Computed values

Y5Pa2O12 (space group C2/m, No. 12) was studied in r2SCAN meta-GGA, where its magnetic moment equals 0.05 Bohr magnetons per atom.
Sc2TiCo3 (space group Cmmm, No. 65) was studied in r2SCAN meta-GGA, where its magnetic moment equals 0.21 Bohr magnetons per atom.
CaU3P4 (space group Cmmm, No. 65) was studied in r2SCAN meta-GGA, where its magnetic moment equals 0.94 Bohr magnetons per atom.
Within r2SCAN+rVV10, In2ZrBr4Cl2 (space group C2/m, No. 12) is found to have a density of states effective mass for electrons of 2.1 m0, a 300 K effective density of conduction-band states NC of 7.9e+19 cm^-3, an E_CB2 − E_CB1 of 0.19 eV, an effective mass of holes of 0.71 m0, a density of states effective mass of holes of 0.88 m0 and an effective density of states at the valence band edge at 300 K of 2.1e+19 cm^-3.
Within r2SCAN meta-GGA, AgSeO4 (space group Pnma) is found to have a hull distance of 20 meV/atom, a cohesive energy of 3.27 eV per atom and a density of 4.69 g/cm³.
Within r2SCAN meta-GGA, LaCeO2S (space group P3m1, No. 156) is found to have a NN Ce–O separation of 2.39 angstrom, a NN La–O separation of 2.41 angstrom and a NN Ce–S separation of 3.01 angstrom.
Hf9W4Se (space group P63/mmc, No. 194) was studied in r2SCAN meta-GGA, where its formation energy per atom equals -0.27 eV per atom.
NaUVO5 (space group C2/c, No. 15) was studied in r2SCAN+U, where its magnitude of the spin contribution to the uranium magnetic moment in the presence of SOC equals 0.93 μ_B, its magnitude of the spin contribution to the vanadium magnetic moment in the presence of SOC equals 0.66 μ_B and its total spin moment (SOC included) equals 1.93 μB per formula unit.